First-principles data

* perovskite (BaZrO$_{3}$)_8 containing 1 Zr-site In and 1 O-site F, most stable configuration found, stress-free, Pm symmetry, pseudocubic setting (a ≤ b ≤ c): r²SCAN+rVV10 (remark: not checked against measurements; its symmetry isn't settled; includes local shifts around the defects) mean polar off-centring of zirconium along the a axis 0.000 Å, avg. Zr polar shift ∥ b 0.000 Å, average polar shift of Zr in the c direction 0.021 Å
* perovskite BaZrO3 with 2 Y for Zr and 1 O vacancy in 8 formula units, lowest arrangement found, stress-free, space group Pmm2, pseudocubic axes a ≤ b ≤ c: r²SCAN+rVV10 (remark: not checked against measurements; includes local shifts around the defects) mean polar off-centring of zirconium along the a axis 0.000 Å, avg. Zr polar shift ∥ b 0.025 Å, average polar shift of Zr in the c direction 0.000 Å
* Sr-deficient perovskite SrZrO$_{3}$ with 1 Sr-site vacancy and 1 Sr-site Zr per 8 f.u., lowest-energy configuration found, zero stress, Pmm2, pseudocubic axes a ≤ b ≤ c: r²SCAN+rVV10 (remark: not checked against measurements; includes local shifts around the defects) mean polar off-centring of zirconium along the a axis 0.000 Å, avg. Zr polar shift ∥ b 0.000 Å, average polar shift of Zr in the c direction 0.102 Å